Computed values

When Fe diffusion along the Σ9 (221)[1-10] symmetric tilt grain boundary in fcc Cu is calculated with RPBE (remark: the same calculation in r2SCAN missed its lab check), the Arrhenius activation energy for diffusion along [1-10], including any point-defect formation term is 0.94 eV, the Arrhenius activation energy for diffusion along [11-4], including any point-defect formation term is 0.96 eV, the minimum activation energy over directions, referenced to bulk diffusion is -0.82 eV and the effective boundary activation energy with segregation, Qgb + E_seg, minus the bulk activation energy (lowest-Q direction) is -0.85 eV.